Simulation summary

[r²SCAN] Rh0.25Pd0.75Te (P63/mmc), configurationally random alloy: mean nearest-neighbour Pd–Pd distance = 2.87 Å, mean Pd–Rh NN distance = 2.89 Å, mean Pd–Te NN distance = 2.81 Å, mean nearest-neighbour Rh–Rh distance = 2.94 Å, mean Rh–Te NN distance = 2.73 Å